Relaxed structures from a DFT study of Co(iPr-amd)2 adsorbed on Co/Si-terminated CoSi(100) precovered with 0.6 iPr-amd per nm²

They can include metastable forms and reference structures, such as a clean host or a free molecule. Learned potentials proposed many of the starting structures, and made any amorphous part.

A slab (C24Co65H51N6Si64, net moment 1.2 μB), relaxed in rev-vdW-DF2 with the first 64 atoms held:
210
Lattice="12.4992 0 0 0 12.4992 0 0 0 30" pbc="T T F"
Co 0 2.219 6
Co 6.25 2.219 6
Co 3.125 5.344 6
Co 9.374 5.344 6
Co 0 8.469 6
Co 6.25 8.469 6
Co 3.125 11.594 6
Co 9.374 11.594 6
Si 0.983 0 6.055
Si 7.232 0 6.055
Si 4.107 3.125 6.055
Si 10.357 3.125 6.055
Si 0.983 6.25 6.055
Si 7.232 6.25 6.055
Si 4.107 9.374 6.055
Si 10.357 9.374 6.055
Si 4.687 0.58 6.874
Si 10.937 0.58 6.874
Co 2.468 1.562 6.929
Co 8.718 1.562 6.929
Si 1.562 3.704 6.874
Si 7.812 3.704 6.874
Co 5.593 4.687 6.929
Co 11.842 4.687 6.929
Si 4.687 6.829 6.874
Si 10.937 6.829 6.874
Co 2.468 7.812 6.929
Co 8.718 7.812 6.929
Si 1.562 9.954 6.874
Si 7.812 9.954 6.874
Co 5.593 10.937 6.929
Co 11.842 10.937 6.929
Co 4.687 2.468 8.21
Co 10.937 2.468 8.21
Co 1.562 5.593 8.21
Co 7.812 5.593 8.21
Co 4.687 8.718 8.21
Co 10.937 8.718 8.21
Co 1.562 11.842 8.21
Co 7.812 11.842 8.21
Si 0.58 1.562 8.264
Si 6.829 1.562 8.264
Si 3.704 4.687 8.264
Si 9.954 4.687 8.264
Si 0.58 7.812 8.264
Si 6.829 7.812 8.264
Si 3.704 10.937 8.264
Si 9.954 10.937 8.264
Co 5.344 0 9.139
Co 11.594 0 9.139
Si 3.125 0.983 9.084
Si 9.374 0.983 9.084
Co 2.219 3.125 9.139
Co 8.469 3.125 9.139
Si 0 4.107 9.084
Si 6.25 4.107 9.084
Co 5.344 6.25 9.139
Co 11.594 6.25 9.139
Si 3.125 7.232 9.084
Si 9.374 7.232 9.084
Co 2.219 9.374 9.139
Co 8.469 9.374 9.139
Si 0 10.357 9.084
Si 6.25 10.357 9.084
Co 0.018 2.215 10.422
Co 6.267 2.22 10.425
Co 3.136 5.339 10.426
Co 9.385 5.336 10.425
Co 0.008 8.464 10.425
Co 6.261 8.469 10.426
Co 3.141 11.592 10.428
Co 9.387 11.603 10.429
Si 7.236 0.004 10.498
Si 4.115 3.121 10.492
Si 10.36 3.121 10.482
Si 0.981 6.248 10.491
Si 7.228 6.241 10.491
Si 4.108 9.378 10.493
Si 10.354 9.372 10.493
Si 0.987 12.498 10.491
Si 4.7 0.574 11.304
Si 10.956 0.565 11.3
Co 2.493 1.54 11.307
Co 8.729 1.564 11.349
Si 1.569 3.695 11.301
Si 7.828 3.685 11.326
Co 5.614 4.647 11.333
Co 11.861 4.655 11.306
Si 4.693 6.829 11.289
Si 10.939 6.816 11.297
Co 2.477 7.792 11.306
Co 8.722 7.787 11.304
Si 1.566 9.943 11.305
Si 7.819 9.949 11.305
Co 5.612 10.916 11.313
Co 11.858 10.903 11.311
Co 4.755 2.494 12.613
Co 10.995 2.477 12.591
Co 1.6 5.618 12.613
Co 7.825 5.587 12.599
Co 10.971 8.724 12.61
Co 4.73 8.755 12.612
Co 1.61 11.862 12.605
Co 7.861 11.865 12.622
Si 0.621 1.545 12.849
Si 6.862 1.557 12.849
Si 9.956 4.646 12.791
Si 3.727 4.678 12.799
Si 0.594 7.787 12.852
Si 6.859 7.797 12.862
Si 3.733 10.922 12.851
Si 9.993 10.91 12.858
Co 2.22 3.08 13.409
Co 5.329 6.221 13.362
Co 11.562 6.181 13.404
Si 3.213 7.201 13.447
Si 9.436 7.167 13.447
Co 2.204 9.322 13.417
Co 8.463 9.321 13.409
Co 11.604 12.44 13.407
Co 5.34 12.453 13.414
Si 9.492 0.906 13.464
Si 3.232 0.957 13.458
Si 0.101 4.063 13.467
Si 0.093 10.313 13.476
Si 6.349 10.323 13.47
Co 8.5 3.019 13.553
Si 6.362 4.042 13.606
H 4.22 4.032 15.246
H 10.464 2.924 15.276
N 6.247 3.962 15.433
N 8.484 3.38 15.454
H 1.647 12.146 15.7
H 4.959 6.303 15.799
H 10.312 5.302 16.022
H 11.37 7.774 16.006
C 9.807 3.194 16.116
C 7.423 3.826 16.108
C 4.931 4.157 16.084
H 4.864 8.764 16.268
H 11.542 11.455 16.318
H 10.262 9.111 16.358
H 2.362 1.061 16.506
H 9.477 1.084 16.507
C 1.633 0.246 16.622
H 4.738 2.058 16.584
C 4.705 5.58 16.599
H 0.639 0.71 16.71
C 10.45 4.451 16.707
H 9.765 7.445 16.709
C 10.621 8.139 16.726
H 5.954 10.119 16.665
H 4.185 10.349 16.672
H 11.533 4.274 16.791
H 3.644 5.737 16.851
C 4.993 9.643 16.917
C 9.829 1.979 17.044
C 4.549 3.035 17.057
H 3.471 3.105 17.271
H 10.867 1.799 17.364
C 11.484 11.247 17.403
C 7.508 4.315 17.534
H 7.796 5.38 17.521
H 5.313 5.832 17.478
H 10.489 10.847 17.617
H 10.081 4.733 17.704
H 3.087 11.682 17.741
C 0.07 10.297 17.811
C 2.009 11.886 17.834
H 9.214 2.097 17.949
N 1.383 10.569 17.858
H 11.592 12.204 17.928
H 5.078 3.059 18.021
H 8.252 3.77 18.117
H 6.55 4.241 18.05
C 11.218 8.214 18.134
H 1.819 4.668 18.186
H 0.297 5.574 18.237
N 12.433 9.019 18.182
H 11.547 7.195 18.391
C 4.959 9.242 18.394
H 5.76 8.492 18.54
Co 1.798 8.824 18.459
N 3.683 8.623 18.713
C 1.032 5.042 18.858
H 9.688 9.569 18.964
H 6.23 10.877 19.074
C 1.804 0.133 19.159
H 2.381 1.072 19.163
C 10.178 8.613 19.195
H 4.483 11.193 19.245
H 0.744 0.389 19.313
H 0.534 4.178 19.327
N 2.216 7.142 19.268
C 3.515 7.453 19.331
H 9.392 7.843 19.251
C 5.261 10.42 19.328
H 4.507 5.582 19.764
H 5.575 7.008 19.813
C 1.618 5.986 19.912
C 4.566 6.645 20.041
H 2.132 12.014 20.008
H 10.647 8.701 20.186
H 5.294 10.087 20.376
H 2.408 5.436 20.456
H 12.264 6.989 20.455
C 0.569 6.419 20.94
H 4.422 6.713 21.131
H 0.125 5.543 21.437
H 1.022 7.065 21.707

A slab (C24Co65H51N6Si64, net moment 1.9 μB), relaxed in rev-vdW-DF2 with the first 64 atoms held:
210
Lattice="12.4992 0 0 0 12.4992 0 0 0 30" pbc="T T F"
Co 0 2.219 6
Co 6.25 2.219 6
Co 3.125 5.344 6
Co 9.374 5.344 6
Co 0 8.469 6
Co 6.25 8.469 6
Co 3.125 11.594 6
Co 9.374 11.594 6
Si 0.983 0 6.055
Si 7.232 0 6.055
Si 4.107 3.125 6.055
Si 10.357 3.125 6.055
Si 0.983 6.25 6.055
Si 7.232 6.25 6.055
Si 4.107 9.374 6.055
Si 10.357 9.374 6.055
Si 4.687 0.58 6.874
Si 10.937 0.58 6.874
Co 2.468 1.562 6.929
Co 8.718 1.562 6.929
Si 1.562 3.704 6.874
Si 7.812 3.704 6.874
Co 5.593 4.687 6.929
Co 11.842 4.687 6.929
Si 4.687 6.829 6.874
Si 10.937 6.829 6.874
Co 2.468 7.812 6.929
Co 8.718 7.812 6.929
Si 1.562 9.954 6.874
Si 7.812 9.954 6.874
Co 5.593 10.937 6.929
Co 11.842 10.937 6.929
Co 4.687 2.468 8.21
Co 10.937 2.468 8.21
Co 1.562 5.593 8.21
Co 7.812 5.593 8.21
Co 4.687 8.718 8.21
Co 10.937 8.718 8.21
Co 1.562 11.842 8.21
Co 7.812 11.842 8.21
Si 0.58 1.562 8.264
Si 6.829 1.562 8.264
Si 3.704 4.687 8.264
Si 9.954 4.687 8.264
Si 0.58 7.812 8.264
Si 6.829 7.812 8.264
Si 3.704 10.937 8.264
Si 9.954 10.937 8.264
Co 5.344 0 9.139
Co 11.594 0 9.139
Si 3.125 0.983 9.084
Si 9.374 0.983 9.084
Co 2.219 3.125 9.139
Co 8.469 3.125 9.139
Si 0 4.107 9.084
Si 6.25 4.107 9.084
Co 5.344 6.25 9.139
Co 11.594 6.25 9.139
Si 3.125 7.232 9.084
Si 9.374 7.232 9.084
Co 2.219 9.374 9.139
Co 8.469 9.374 9.139
Si 0 10.357 9.084
Si 6.25 10.357 9.084
Co 0.025 2.19 10.445
Co 6.262 2.224 10.428
Co 3.127 5.311 10.428
Co 9.372 5.331 10.429
Co 0.002 8.471 10.413
Co 6.261 8.466 10.408
Co 3.141 11.62 10.422
Co 9.394 11.611 10.433
Si 7.245 0.01 10.502
Si 4.106 3.119 10.52
Si 10.368 3.109 10.46
Si 0.987 6.226 10.469
Si 7.227 6.246 10.485
Si 4.105 9.391 10.466
Si 10.355 9.392 10.511
Si 0.985 12.497 10.517
Si 4.703 0.586 11.297
Si 1.581 3.674 11.347
Si 7.805 3.722 11.321
Co 5.586 4.661 11.342
Co 11.874 4.652 11.259
Si 4.673 6.803 11.28
Si 10.942 6.83 11.263
Co 2.473 7.765 11.265
Co 8.744 7.773 11.331
Si 1.56 9.932 11.271
Si 7.837 9.958 11.296
Co 5.621 10.923 11.28
Si 10.958 0.53 11.37
Co 2.485 1.57 11.407
Co 8.721 1.598 11.352
Co 11.841 10.921 11.382
Co 10.956 2.475 12.581
Co 1.579 5.576 12.603
Co 4.716 8.745 12.552
Co 10.964 8.707 12.617
Co 1.622 11.771 12.611
Co 7.89 11.873 12.635
Co 4.753 2.494 12.68
Si 10.032 4.672 12.715
Co 7.749 5.606 12.655
Si 6.804 7.835 12.665
Si 0.539 1.554 12.814
Si 6.895 1.576 12.809
Si 0.591 7.811 12.75
Si 3.668 4.606 12.898
Si 3.774 10.921 12.856
Si 10 10.89 12.931
Co 2.278 9.288 13.314
Si 0.014 4.081 13.446
Co 5.279 6.212 13.415
Co 11.589 6.199 13.353
Si 3.188 7.173 13.389
Co 8.426 9.284 13.397
Si 6.332 10.33 13.421
Co 5.38 12.461 13.377
Si 3.278 0.873 13.521
Si 9.443 0.98 13.486
Si 9.475 7.091 13.521
Co 8.53 3.207 13.567
Si 6.25 4.071 13.57
Si 0.136 10.231 13.613
Co 11.603 12.369 13.678
Co 2.134 2.984 13.765
Co 1.38 0.563 14.642
N 8.306 6.083 14.636
C 8.585 4.678 15.028
H 0.839 8.095 15.037
N 7.429 3.835 15.11
H 5.637 5.997 15.188
H 5.759 7.849 15.181
H 8.008 8.927 15.338
H 6.495 1.185 15.403
H 10.911 2.314 15.45
H 1.728 5.133 15.441
N 12.448 9.873 15.424
H 10.64 4.763 15.577
C 6.079 6.921 15.669
N 11.659 12.037 15.69
N 2.295 3.199 15.764
C 7.595 6.797 15.776
H 5.215 2.319 15.894
H 10.994 7.739 15.883
C 0.463 8.589 15.949
H 9.042 0.571 15.967
H 4.454 11.849 15.967
H 0.042 2.033 16.088
C 9.665 4.619 16.078
H 4.287 4.775 16.137
C 8.182 8.162 16.137
C 6.203 1.919 16.171
H 2.515 9.225 16.243
C 11.904 10.822 16.205
N 2.265 0.941 16.262
C 11.47 1.94 16.316
C 7.242 3.01 16.343
C 2.139 4.574 16.297
H 3.436 6.315 16.296
H 12.255 6.596 16.326
H 9.252 8.115 16.363
H 2.034 11.437 16.448
H 8.202 2.513 16.539
C 11.905 7.625 16.483
C 2.556 2.196 16.622
H 9.69 3.674 16.619
H 7.785 6.155 16.646
C 11.108 0.513 16.665
C 3.457 5.275 16.652
H 5.629 6.912 16.676
H 9.568 5.44 16.81
C 1.719 8.719 16.815
C 9.605 0.322 16.882
H 7.654 8.55 17.027
C 4.048 11.779 16.99
C 2.577 12.212 17.021
H 6.114 1.38 17.126
H 0.103 4.397 17.055
H 2.082 7.714 17.07
H 9.35 11.785 17.144
H 11.261 2.574 17.191
H 4.128 10.729 17.315
H 5.989 4.473 17.376
C 1.1 4.679 17.421
H 11.613 0.335 17.628
C 6.893 3.877 17.56
H 11.664 7.74 17.551
H 10.556 9.876 17.56
C 11.514 10.417 17.612
H 9.251 0.977 17.695
H 3.665 5.302 17.734
H 4.679 12.379 17.661
H 7.711 4.553 17.843
H 1.05 5.716 17.784
H 1.567 9.261 17.759
C 3.163 2.434 17.992
H 12.245 9.735 18.049
H 3.617 3.421 18.076
H 3.948 1.692 18.178
H 1.337 4.047 18.285
H 11.382 11.251 18.303
H 6.695 3.221 18.422
C 2.004 12.16 18.448
H 1.011 0.131 18.494
H 2.415 2.328 18.79
H 1.904 11.111 18.763
H 2.656 0.155 19.18

A slab (C24Co65H51N6Si64, net moment 1.6 μB), relaxed in rev-vdW-DF2 with the first 64 atoms held:
210
Lattice="12.4992 0 0 0 12.4992 0 0 0 30" pbc="T T F"
Co 0 2.219 6
Co 6.25 2.219 6
Co 3.125 5.344 6
Co 9.374 5.344 6
Co 0 8.469 6
Co 6.25 8.469 6
Co 3.125 11.594 6
Co 9.374 11.594 6
Si 0.983 0 6.055
Si 7.232 0 6.055
Si 4.107 3.125 6.055
Si 10.357 3.125 6.055
Si 0.983 6.25 6.055
Si 7.232 6.25 6.055
Si 4.107 9.374 6.055
Si 10.357 9.374 6.055
Si 4.687 0.58 6.874
Si 10.937 0.58 6.874
Co 2.468 1.562 6.929
Co 8.718 1.562 6.929
Si 1.562 3.704 6.874
Si 7.812 3.704 6.874
Co 5.593 4.687 6.929
Co 11.842 4.687 6.929
Si 4.687 6.829 6.874
Si 10.937 6.829 6.874
Co 2.468 7.812 6.929
Co 8.718 7.812 6.929
Si 1.562 9.954 6.874
Si 7.812 9.954 6.874
Co 5.593 10.937 6.929
Co 11.842 10.937 6.929
Co 4.687 2.468 8.21
Co 10.937 2.468 8.21
Co 1.562 5.593 8.21
Co 7.812 5.593 8.21
Co 4.687 8.718 8.21
Co 10.937 8.718 8.21
Co 1.562 11.842 8.21
Co 7.812 11.842 8.21
Si 0.58 1.562 8.264
Si 6.829 1.562 8.264
Si 3.704 4.687 8.264
Si 9.954 4.687 8.264
Si 0.58 7.812 8.264
Si 6.829 7.812 8.264
Si 3.704 10.937 8.264
Si 9.954 10.937 8.264
Co 5.344 0 9.139
Co 11.594 0 9.139
Si 3.125 0.983 9.084
Si 9.374 0.983 9.084
Co 2.219 3.125 9.139
Co 8.469 3.125 9.139
Si 0 4.107 9.084
Si 6.25 4.107 9.084
Co 5.344 6.25 9.139
Co 11.594 6.25 9.139
Si 3.125 7.232 9.084
Si 9.374 7.232 9.084
Co 2.219 9.374 9.139
Co 8.469 9.374 9.139
Si 0 10.357 9.084
Si 6.25 10.357 9.084
Co 0.025 2.226 10.418
Co 6.262 2.218 10.435
Co 3.145 5.332 10.421
Co 9.394 5.334 10.438
Co -0.001 8.449 10.431
Co 6.269 8.476 10.428
Co 3.145 11.599 10.422
Co 9.389 11.605 10.42
Si 7.232 0.024 10.491
Si 4.111 3.103 10.514
Si 10.367 3.127 10.479
Si 0.981 6.244 10.476
Si 7.24 6.249 10.488
Si 4.11 9.384 10.478
Si 10.356 9.367 10.487
Si 0.992 12.497 10.485
Si 10.947 0.573 11.282
Co 2.509 1.513 11.335
Co 8.707 1.587 11.347
Si 1.585 3.692 11.288
Si 7.825 3.689 11.32
Co 5.6 4.66 11.313
Si 4.705 6.821 11.289
Co 2.475 7.786 11.278
Co 8.734 7.785 11.312
Si 1.558 9.94 11.285
Si 7.829 9.962 11.277
Co 11.85 10.909 11.29
Co 5.589 10.951 11.326
Si 4.714 0.562 11.355
Co 11.849 4.696 11.351
Si 10.935 6.805 11.361
Co 10.996 2.472 12.584
Co 1.606 5.61 12.577
Co 7.836 5.565 12.6
Co 4.72 8.74 12.586
Co 10.95 8.724 12.613
Co 1.611 11.841 12.585
Co 7.85 11.877 12.594
Co 4.729 2.441 12.664
Si 0.617 1.546 12.78
Si 10.014 4.605 12.786
Si 0.557 7.76 12.794
Si 6.861 7.787 12.842
Si 3.712 10.916 12.841
Si 6.856 1.51 12.927
Si 3.736 4.664 12.87
Si 9.986 10.936 12.855
Si 9.476 0.948 13.428
Co 2.218 3.083 13.368
Si 6.3 4.056 13.428
Co 5.332 6.202 13.419
Si 3.213 7.187 13.372
Co 2.179 9.298 13.381
Co 8.452 9.36 13.383
Si 0.066 10.311 13.435
Si 6.339 10.267 13.388
Co 11.596 12.455 13.379
Si 0.115 4.029 13.459
Si 9.395 7.277 13.522
Si 3.206 0.912 13.628
Co 8.488 3.074 13.657
Co 11.629 6.122 13.697
Co 5.337 12.323 13.656
Co 9.301 5.399 14.789
H 1.524 6.321 15.048
H 0.894 0.714 15.076
N 2.9 0.666 15.428
H 5.357 6.691 15.394
H 7.68 12.399 15.5
N 8.728 3.586 15.585
N 12.08 6.519 15.595
H 7.677 10.656 15.551
N 5.05 12.274 15.603
H 9.541 0.862 15.818
H 10.729 3.128 15.782
H 0.961 8.76 15.849
H 1.5 2.909 15.894
H 9.311 9.16 15.937
H 5.527 9.539 15.886
C 1.527 0.764 15.983
H 7.117 1.56 16.009
C 1.012 6.578 15.986
H 2.583 8.082 16.058
C 7.425 11.548 16.138
C 3.944 0.243 16.182
C 7.454 3.666 16.21
H 4.88 4.333 16.211
N 6.931 4.839 16.322
N 9.855 6.531 16.253
H 7.912 7.131 16.287
H 1.468 11.121 16.342
C 9.829 2.966 16.405
C 1.53 7.977 16.373
H 5.678 2.485 16.462
C 5.142 6.445 16.462
C 11.15 6.786 16.508
C 1.218 2.117 16.608
C 6.763 2.393 16.616
H 2.348 4.974 16.62
H 4.073 6.614 16.639
C 5.96 11.57 16.551
C 9.743 1.47 16.71
H 0.136 2.209 16.789
C 5.55 5.014 16.782
C 5.435 10.148 16.8
C 1.084 12.044 16.803
H 12.483 11.987 16.78
C 8.785 7.3 16.938
C 9.046 8.803 16.948
C 1.441 5.481 16.986
H 8.068 11.56 17.03
H 10.713 1.136 17.112
H 0.657 4.719 17.087
H 5.721 7.166 17.059
H 4.374 10.143 17.093
H 8.131 9.316 17.264
H 8.98 1.244 17.468
H 1.492 8.176 17.454
H 5.933 12.111 17.507
H 1.739 2.315 17.557
H 10.152 4.757 17.621
H 9.845 9.108 17.638
H 6.016 9.657 17.597
C 3.843 0.384 17.689
H 6.942 2.163 17.68
C 10.014 3.681 17.75
H 11.874 8.369 17.807
C 11.55 7.321 17.869
H 1.392 12.069 17.857
H 2.954 0.944 17.973
H 1.67 5.878 17.987
H 4.711 0.944 18.065
H 3.82 11.916 18.21
H 10.892 3.266 18.27
C 5.342 4.739 18.28
H 8.198 5.718 18.324
H 12.383 6.738 18.274
C 8.348 6.802 18.325
H 9.139 3.515 18.401
H 4.289 4.92 18.544
H 5.584 3.703 18.553
H 7.384 7.276 18.571
H 10.73 7.254 18.581
H 5.965 5.408 18.89
H 9.04 7.067 19.136

A slab (C24Co65H51N6Si64, net moment 1.1 μB), relaxed in rev-vdW-DF2 with the first 64 atoms held:
210
Lattice="12.4992 0 0 0 12.4992 0 0 0 35" pbc="T T F"
Co 0 2.219 6
Co 6.25 2.219 6
Co 3.125 5.344 6
Co 9.374 5.344 6
Co 0 8.469 6
Co 6.25 8.469 6
Co 3.125 11.594 6
Co 9.374 11.594 6
Si 0.983 0 6.055
Si 7.232 0 6.055
Si 4.107 3.125 6.055
Si 10.357 3.125 6.055
Si 0.983 6.25 6.055
Si 7.232 6.25 6.055
Si 4.107 9.374 6.055
Si 10.357 9.374 6.055
Si 4.687 0.58 6.874
Si 10.937 0.58 6.874
Co 2.468 1.562 6.929
Co 8.718 1.562 6.929
Si 1.562 3.704 6.874
Si 7.812 3.704 6.874
Co 5.593 4.687 6.929
Co 11.842 4.687 6.929
Si 4.687 6.829 6.874
Si 10.937 6.829 6.874
Co 2.468 7.812 6.929
Co 8.718 7.812 6.929
Si 1.562 9.954 6.874
Si 7.812 9.954 6.874
Co 5.593 10.937 6.929
Co 11.842 10.937 6.929
Co 4.687 2.468 8.21
Co 10.937 2.468 8.21
Co 1.562 5.593 8.21
Co 7.812 5.593 8.21
Co 4.687 8.718 8.21
Co 10.937 8.718 8.21
Co 1.562 11.842 8.21
Co 7.812 11.842 8.21
Si 0.58 1.562 8.264
Si 6.829 1.562 8.264
Si 3.704 4.687 8.264
Si 9.954 4.687 8.264
Si 0.58 7.812 8.264
Si 6.829 7.812 8.264
Si 3.704 10.937 8.264
Si 9.954 10.937 8.264
Co 5.344 0 9.139
Co 11.594 0 9.139
Si 3.125 0.983 9.084
Si 9.374 0.983 9.084
Co 2.219 3.125 9.139
Co 8.469 3.125 9.139
Si 0 4.107 9.084
Si 6.25 4.107 9.084
Co 5.344 6.25 9.139
Co 11.594 6.25 9.139
Si 3.125 7.232 9.084
Si 9.374 7.232 9.084
Co 2.219 9.374 9.139
Co 8.469 9.374 9.139
Si 0 10.357 9.084
Si 6.25 10.357 9.084
Co 0.018 2.215 10.422
Co 6.267 2.22 10.424
Co 3.136 5.339 10.425
Co 9.384 5.337 10.426
Co 0.007 8.463 10.426
Co 6.262 8.469 10.427
Co 3.139 11.592 10.428
Co 9.387 11.603 10.429
Si 7.236 0.005 10.497
Si 4.114 3.121 10.492
Si 10.36 3.123 10.482
Si 0.981 6.248 10.49
Si 7.229 6.241 10.495
Si 4.109 9.378 10.494
Si 10.354 9.371 10.495
Si 0.987 12.497 10.494
Si 4.698 0.573 11.305
Si 10.956 0.566 11.299
Co 2.491 1.539 11.31
Co 8.728 1.567 11.347
Si 1.569 3.695 11.301
Si 7.827 3.687 11.329
Co 5.616 4.646 11.332
Co 11.859 4.657 11.306
Si 4.694 6.827 11.288
Si 10.937 6.816 11.301
Co 2.479 7.789 11.306
Co 8.726 7.785 11.311
Si 1.566 9.944 11.303
Si 7.819 9.949 11.307
Co 5.613 10.915 11.315
Co 11.86 10.903 11.31
Co 4.751 2.492 12.61
Co 10.994 2.481 12.591
Co 1.601 5.617 12.61
Co 7.827 5.588 12.607
Co 10.974 8.726 12.616
Co 4.733 8.753 12.613
Co 1.613 11.863 12.612
Co 7.859 11.867 12.62
Si 0.62 1.547 12.848
Si 6.86 1.56 12.846
Si 9.956 4.649 12.797
Si 3.728 4.678 12.796
Si 0.597 7.786 12.846
Si 3.736 10.922 12.846
Si 9.99 10.913 12.849
Si 6.863 7.797 12.861
Co 2.219 3.081 13.407
Co 5.333 6.218 13.359
Co 11.565 6.183 13.408
Co 2.209 9.32 13.407
Co 8.463 9.324 13.412
Co 11.604 12.441 13.4
Co 5.34 12.454 13.414
Si 9.491 0.912 13.459
Si 3.226 0.955 13.469
Si 0.099 4.066 13.467
Si 3.22 7.197 13.45
Si 9.443 7.171 13.467
Si 0.098 10.314 13.474
Si 6.349 10.326 13.477
Co 8.496 3.023 13.561
Si 6.357 4.045 13.618
H 4.189 3.983 15.204
H 10.461 3.03 15.284
N 6.21 3.91 15.441
N 8.456 3.353 15.47
C 9.784 3.197 16.135
C 7.373 3.733 16.131
C 4.871 4.006 16.073
H 4.888 6.176 16.113
H 10.142 5.344 16.22
H 4.7 1.857 16.293
H 9.5 1.058 16.394
C 10.338 4.448 16.83
C 4.585 5.341 16.767
C 4.49 2.763 16.881
H 11.432 4.342 16.912
H 3.501 5.434 16.94
C 9.873 1.918 16.972
H 3.408 2.787 17.091
H 10.928 1.721 17.224
C 7.403 4.076 17.6
H 7.626 5.15 17.711
H 5.094 5.458 17.733
H 5.009 2.679 17.845
H 9.945 4.616 17.842
H 9.307 1.966 17.914
H 8.166 3.511 18.138
H 6.441 3.89 18.078
H 5.08 0.689 19.102
H 0.846 11.121 19.274
H 6.771 0.904 19.627
H 3.189 4.442 19.722
H 6.007 11.807 19.728
C 5.826 0.384 19.85
H 11.465 1.918 19.854
H 3.905 10.142 19.937
H 11.994 10.241 20.036
H 4.472 3.318 20.203
C 0.231 11.046 20.182
H 12.189 11.995 20.297
H 4.717 5.078 20.393
C 3.978 4.264 20.467
H 9.908 1.748 20.705
C 10.912 2.2 20.761
H 10.787 3.292 20.756
H 0.512 5.078 21.027
C 4.079 10.388 20.997
H 1.654 9.823 21.197
H 5.158 10.444 21.159
C 5.346 0.748 21.264
H 5.358 1.847 21.318
C 1.113 10.763 21.404
C 3.401 11.679 21.367
N 3.96 0.385 21.525
H 3.686 9.558 21.6
N 2.091 11.821 21.589
Co 2.266 1.206 21.822
C 3.385 4.189 21.879
H 11.628 0.599 21.958
C 11.647 1.697 22.012
N 0.564 2.037 22.029
N 2.432 3.1 21.979
C 1.106 3.26 22.017
C 0.4 4.589 22.007
H 2.851 5.14 22.06
H 7.31 0.676 22.198
H 11.832 4.479 22.213
C 6.305 0.256 22.357
H 6.398 11.66 22.364
H 12.073 9.733 22.553
C 0.301 10.548 22.685
H 0.825 5.265 22.763
H 4.994 3.104 22.873
H 5.193 4.877 22.883
C 4.46 4.06 22.961
H 12.254 11.459 22.963
H 5.948 0.572 23.348
H 9.909 1.65 23.319
C 10.927 2.068 23.317
H 10.841 3.155 23.455
H 0.966 10.291 23.522
H 4.004 4.094 23.961
H 11.471 1.66 24.179
